First-principles data

## orthorhombic CoTh3Te2 (010) (space group Cmcm, orthorhombic)
r²SCAN results
remark: on the Th side of (010), with the saddle 0.07 eV below the gas
dissociative adsorption barrier of gas-phase H2 (r2SCAN): 0 eV

## orthorhombic MnCoB3 (131) (space group Cmcm, orthorhombic)
r²SCAN results
remark: on (131), nearest to Co
dissociative adsorption barrier of gas-phase H2 (r2SCAN): 0 eV

## hexagonal TmMgAu (11-21) (space group P-62m, hexagonal)
r²SCAN results
remark: on the TmAu side of (11−21), with the saddle 0.08 eV below the gas
dissociative adsorption barrier of gas-phase H2 (r2SCAN): 0 eV

## Ba2CuSn3 (space group Fmmm), (010) surface
r²SCAN results
remark: on (010), next to Ba and Sn
dissociative adsorption barrier of gas-phase H2 (r2SCAN): 0.03 eV
H2 dissociation barrier relative to the adsorbed molecule at the r2SCAN level: 0.18 eV
TS energy for H2 bond scission calculated with the r2SCAN meta-GGA: 0.03 eV
dissociative chemisorption energy of H2 with fragments on neighbouring sites at the r²SCAN level: -0.30 eV

## Ag2ZnSnTe2S2 (space group Fmm2), (010) surface
r²SCAN results
remark: on the ZnSnS2 side of (010), next to S and Sn
dissociative adsorption barrier of gas-phase H2 (r2SCAN): 0.836 eV
dissociative chemisorption energy of H2 with fragments on neighbouring sites at the r²SCAN level: 0.69 eV
TS energy for H2 bond scission calculated with the r2SCAN meta-GGA: 0.84 eV

## CdAu2GeTeSe3 (space group Cm), (001) surface
r²SCAN results
remark: on the first side of (001), next to Au
dissociative adsorption barrier of gas-phase H2 (r2SCAN): 0.433 eV
dissociative chemisorption energy of H2 with fragments on neighbouring sites at the r²SCAN level: 0.18 eV
TS energy for H2 bond scission calculated with the r2SCAN meta-GGA: 0.43 eV

## rhombohedral CdAlSbTe (11-20) (space group R3m, rhombohedral)
r²SCAN results
remark: on (11−20), next to Al and Sb
dissociative adsorption barrier of gas-phase H2 (r2SCAN): 0.991 eV
dissociative chemisorption energy of H2 with fragments on neighbouring sites at the r²SCAN level: 0.23 eV
TS energy for H2 bond scission calculated with the r2SCAN meta-GGA: 0.99 eV

## monoclinic P2S7 (010) (space group P2_1/c, monoclinic)
r²SCAN results
remark: on (010), next to P and S
dissociative adsorption barrier of gas-phase H2 (r2SCAN): 1.557 eV
dissociative chemisorption energy of H2 with fragments on neighbouring sites at the r²SCAN level: 0.76 eV
TS energy for H2 bond scission calculated with the r2SCAN meta-GGA: 1.56 eV

## monoclinic Cu2RhO5 (100) (space group C2/c, monoclinic)
r²SCAN results
remark: on (100), nearest to Cu and O
dissociative adsorption barrier of gas-phase H2 (r2SCAN): 0.243 eV
H2 dissociation barrier relative to the adsorbed molecule at the r2SCAN level: 0.33 eV
TS energy for H2 bond scission calculated with the r2SCAN meta-GGA: 0.24 eV

## tetragonal Mn6AlGe (112) (space group P4/mmm, tetragonal)
r²SCAN results
remark: on (112), nearest to Mn
dissociative adsorption barrier of gas-phase H2 (r2SCAN): 0.08 eV

## monoclinic CsTl3Bi2 (201) (space group C2/m, monoclinic)
r²SCAN results
remark: on (201), next to Bi, Cs and Tl
dissociative adsorption barrier of gas-phase H2 (r2SCAN): 1.165 eV
dissociative chemisorption energy of H2 with fragments on neighbouring sites at the r²SCAN level: 0.97 eV
TS energy for H2 bond scission calculated with the r2SCAN meta-GGA: 1.16 eV

## trigonal TiGa4C4 (0001) (space group P-3m1, trigonal)
r²SCAN results
remark: on the second side of (0001), next to C and Ga
dissociative adsorption barrier of gas-phase H2 (r2SCAN): 1.21 eV
dissociative chemisorption energy of H2 with fragments on neighbouring sites at the r²SCAN level: 0.25 eV
TS energy for H2 bond scission calculated with the r2SCAN meta-GGA: 1.21 eV

## tetragonal Mn7GeN2 (001) (space group P4/mmm, tetragonal)
r²SCAN results
remark: on the Mn2N side of (001), next to Mn
dissociative adsorption barrier of gas-phase H2 (r2SCAN): 0.672 eV
dissociative chemisorption energy of H2 with fragments on neighbouring sites at the r²SCAN level: 0.14 eV
TS energy for H2 bond scission calculated with the r2SCAN meta-GGA: 0.67 eV

## zinc blende gallium arsenide (110)
r²SCAN results
remark: on (110), next to As and Ga
dissociative adsorption barrier of gas-phase H2 (r2SCAN): 0.905 eV
TS energy for H2 bond scission calculated with the r2SCAN meta-GGA: 0.90 eV
dissociative chemisorption energy of H2 with fragments on neighbouring sites at the r²SCAN level: -0.10 eV

## Sc4O5 (space group I4/m), (100) surface
r²SCAN results
remark: on (100), nearest to Sc
dissociative adsorption barrier of gas-phase H2 (r2SCAN): 0.064 eV

## hexagonal Mg2SnN (0001) (space group P6_3/mmc, hexagonal)
r²SCAN results
remark: on the Sn side of (0001), nearest to Sn
dissociative adsorption barrier of gas-phase H2 (r2SCAN): 0.99 eV
dissociative chemisorption energy of H2 with fragments on neighbouring sites at the r²SCAN level: 0.36 eV
TS energy for H2 bond scission calculated with the r2SCAN meta-GGA: 0.99 eV